monoclinic Sn6Ge7C3 in Pm, #6; r2SCAN meta-GGA; crystallographic density Dx 5.371 g cm⁻³; avg. NN distance rNN 2.283 Å; cell parameter a 7.392 Å; unit cell dimension b 4.240 Å; unit-cell parameter c 12.54 Å; β (conventional cell) 98.60 deg
triclinic Hg2Ag4Si2SeSTe6 in P1, #1; DFT (PBEsol); crystallographic density Dx 6.401 g cm⁻³; avg. NN distance rNN 2.491 Å; cell parameter a 7.435 Å; unit cell dimension b 7.453 Å; unit-cell parameter c 8.684 Å; mean distance between the mercury site and the 4 closest atoms 2.805 Å
cubic SnNi2Cr in Pm-3m, #221; DFT (PBEsol) (remark: not the ground state); crystallographic density Dx 8.937 g cm⁻³; avg. NN distance rNN 2.474 Å; cell parameter a 5.982 Å; mean distance between the tin site and the 8 closest atoms 2.718 Å
monoclinic PbZnCu2Se3Te in Cm, #8; DFT (PBEsol); crystallographic density Dx 6.419 g cm⁻³; avg. NN distance rNN 2.457 Å; cell parameter a 8.277 Å; unit cell dimension b 8.271 Å; unit-cell parameter c 7.095 Å; β (conventional cell) 125.5 deg
hexagonal Ga3Ag2CuY3 in P-62m, #189; r2SCAN meta-GGA; crystallographic density Dx 6.908 g cm⁻³; avg. NN distance rNN 2.749 Å; cell parameter a 7.221 Å; unit-cell parameter c 4.019 Å; mean distance between the gallium site and the 6 closest atoms 2.777 Å
triclinic Ca2Se3 in P-1, #2; DFT (PBEsol); crystallographic density Dx 4.115 g cm⁻³; avg. NN distance rNN 2.764 Å; cell parameter a 4.346 Å; unit cell dimension b 5.208 Å; unit-cell parameter c 6.017 Å; mean distance between the calcium site and the 9 closest atoms 3.197 Å
C9H10As2 in P21; HSE06+D3; crystallographic density Dx 1.779 g cm⁻³; avg. NN distance rNN 1.194 Å; cell parameter a 5.155 Å; unit cell dimension b 10.35 Å; unit-cell parameter c 9.387 Å; β (conventional cell) 92.41 deg
cubic Li5La in F-43m, #216; r2SCAN meta-GGA; crystallographic density Dx 2.033 g cm⁻³; avg. NN distance rNN 3.057 Å; cell parameter a 8.278 Å; average distance from the Li site to the atoms in its nearest-neighbour shell 3.142 Å
cubic SnTa3 in Pm-3n, #223, -1% biaxial strain in the (110) plane; r2SCAN meta-GGA; crystallographic density Dx 14.87 g cm⁻³; avg. NN distance rNN 2.711 Å; shortest bond length from Sn to its first coordination sphere 2.943 Å; first-shell Sn bond distance (max.) 2.966 Å; lattice strain Δd/d0 of the (110) planes 1.340 %
orthorhombic Au2SiSe2S in Cmc2_1, #36; r2SCAN meta-GGA; crystallographic density Dx 6.432 g cm⁻³; avg. NN distance rNN 2.293 Å; cell parameter a 13.24 Å; unit cell dimension b 8.166 Å; unit-cell parameter c 5.845 Å; mean distance between the gold site and the 4 closest atoms 2.692 Å
orthorhombic Cu2AgPt in Pmm2, #25; r2SCAN meta-GGA; crystallographic density Dx 12.74 g cm⁻³; avg. NN distance rNN 2.591 Å; cell parameter a 2.723 Å; unit cell dimension b 8.749 Å; unit-cell parameter c 4.705 Å; mean distance between the platinum site and the 12 closest atoms 2.750 Å
rhombohedral Al4Pt3 in R-3m, #166; r2SCAN meta-GGA; crystallographic density Dx 10.65 g cm⁻³; avg. NN distance rNN 2.533 Å; cell parameter a 4.255 Å; unit-cell parameter c 20.68 Å; average distance from the Pt site to the atoms in its nearest-neighbour shell 2.747 Å
Li2Y2SiS6 in Cc; HSE06 hybrid DFT; crystallographic density Dx 2.814 g cm⁻³; avg. NN distance rNN 2.315 Å; cell parameter a 13.12 Å; unit cell dimension b 6.760 Å; unit-cell parameter c 12.14 Å; β (conventional cell) 115.4 deg
triclinic NiAsO2 in P1, #1, spins alternating (110) planes; r2SCAN meta-GGA; crystallographic density Dx 5.392 g cm⁻³; avg. NN distance rNN 1.805 Å
monoclinic TaBiSr2O6 in C2/m, #12; DFT (PBEsol); crystallographic density Dx 7.488 g cm⁻³; avg. NN distance rNN 2.126 Å; cell parameter a 10.10 Å; unit cell dimension b 5.903 Å; unit-cell parameter c 5.957 Å; β (conventional cell) 124.4 deg
C3Cl6 in P-1; rVV10; crystallographic density Dx 2.159 g cm⁻³; avg. NN distance rNN 1.651 Å; cell parameter a 7.238 Å; unit cell dimension b 7.478 Å; unit-cell parameter c 7.668 Å; average distance from the Cl site to the atoms in its nearest-neighbour shell 1.771 Å
Mg2GeO4 in I4/mmm; HSE06 hybrid DFT; crystallographic density Dx 4.305 g cm⁻³; avg. NN distance rNN 1.854 Å; cell parameter a 3.670 Å; unit-cell parameter c 10.61 Å; mean distance between the magnesium site and the 9 closest atoms 2.444 Å; vs observed: Mg2GeO4 (olivine, Pnma): density = 4.029 g/cm³ (single crystal, 298 K)
Br in I4/mmm; rVV10; crystallographic density Dx 4.527 g cm⁻³; avg. NN distance rNN 2.889 Å; cell parameter a 2.889 Å; unit-cell parameter c 7.021 Å; shortest Br nearest-neighbor distance 2.889 Å; vs observed: Br2 (solid, Cmce): density = 4.05 g/cm³ (solid)
Au6ZnGa in Cmmm; DFT (PBEsol); crystallographic density Dx 16.70 g cm⁻³; avg. NN distance rNN 2.754 Å
monoclinic Al3In2Sc2As7 in Cm, #8; r2SCAN meta-GGA; crystallographic density Dx 5.388 g cm⁻³; avg. NN distance rNN 2.645 Å; cell parameter a 12.16 Å; unit cell dimension b 5.489 Å; unit-cell parameter c 8.635 Å; β (conventional cell) 98.45 deg
B20 CoSi in P213, -3% biaxial strain in the (110) plane; r2SCAN meta-GGA; crystallographic density Dx 7.119 g cm⁻³; avg. NN distance rNN 2.251 Å; shortest bond length from Co to its first coordination sphere 2.238 Å; first-shell Co bond distance (max.) 2.759 Å; lattice strain Δd/d0 of the (110) planes 2.466 %; vs observed: unstrained CoSi (B20, P213): density = 6.5 g/cm³
SbH4Br in P4/nmm; HSE06+D3; crystallographic density Dx 3.712 g cm⁻³; avg. NN distance rNN 1.842 Å; cell parameter a 6.273 Å; unit-cell parameter c 4.678 Å; mean distance between the antimony site and the 4 closest atoms 1.680 Å
hexagonal Ni5Si in P-62m, #189; r2SCAN meta-GGA; crystallographic density Dx 8.552 g cm⁻³; avg. NN distance rNN 2.445 Å; cell parameter a 4.245 Å; unit-cell parameter c 4.001 Å; mean distance between the nickel site and the 12 closest atoms 2.451 Å
monoclinic Cs6H2ClF3 in Cm, #8; HSE06 hybrid DFT; crystallographic density Dx 3.866 g cm⁻³; avg. NN distance rNN 3.091 Å; cell parameter a 23.29 Å; unit cell dimension b 4.464 Å; unit-cell parameter c 7.812 Å; β (conventional cell) 109.4 deg
Na4In4As3P in P1; HSE06 hybrid DFT; crystallographic density Dx 4.194 g cm⁻³; avg. NN distance rNN 2.764 Å; cell parameter a 5.599 Å; unit cell dimension b 8.165 Å; unit-cell parameter c 8.495 Å; mean distance between the sodium site and the 4 closest atoms 3.067 Å
tetragonal CoIrZr6 in I4/mmm, #139; r2SCAN meta-GGA; crystallographic density Dx 8.240 g cm⁻³; avg. NN distance rNN 2.905 Å; cell parameter a 4.629 Å; unit-cell parameter c 15.02 Å; average distance from the Zr site to the atoms in its nearest-neighbour shell 3.156 Å
rhombohedral HgMg5SSe5 in R3, #146; HSE06 hybrid DFT; crystallographic density Dx 3.969 g cm⁻³; avg. NN distance rNN 2.535 Å; cell parameter a 7.283 Å; unit-cell parameter c 20.46 Å; mean distance between the magnesium site and the 4 closest atoms 2.554 Å
orthorhombic TiCaH5 in Imma, #74; r2SCAN meta-GGA; crystallographic density Dx 1.962 g cm⁻³; avg. NN distance rNN 1.893 Å; cell parameter a 6.576 Å; unit cell dimension b 7.022 Å; unit-cell parameter c 6.817 Å; average distance from the H site to the atoms in its nearest-neighbour shell 1.832 Å
hexagonal Ru3Mo2Ti in P-6m2, #187; r2SCAN meta-GGA; crystallographic density Dx 10.26 g cm⁻³; avg. NN distance rNN 2.692 Å; cell parameter a 2.796 Å; unit-cell parameter c 12.98 Å; mean distance between the titanium site and the 12 closest atoms 2.738 Å
rhombohedral AgLiKAs in R3m, #160; r2SCAN meta-GGA; crystallographic density Dx 3.766 g cm⁻³; avg. NN distance rNN 2.745 Å; cell parameter a 4.527 Å; unit-cell parameter c 17.06 Å; mean distance between the silver site and the 6 closest atoms 2.662 Å
pyrochlore-type In2Si2O7, -1% biaxial strain in the (001) plane; HSE06 hybrid DFT; crystallographic density Dx 6.411 g cm⁻³; avg. NN distance rNN 1.851 Å; shortest bond length from Si to its first coordination sphere 1.776 Å; first-shell Si bond distance (max.) 1.793 Å; lattice strain Δd/d0 of the (001) planes 0.691 %; vs observed: unstrained In2Si2O7 (C2/m): density = 5112 kg/m³, or 5.112 g/cm³
monoclinic GaIn3TeSe2S in Cm, #8, Cm order with 0% unlike pairs; HSE06+D3; crystallographic density Dx 5.070 g cm⁻³; avg. NN distance rNN 2.545 Å; cell parameter a 13.81 Å; unit cell dimension b 7.994 Å; unit-cell parameter c 9.792 Å; β (conventional cell) 117.5 deg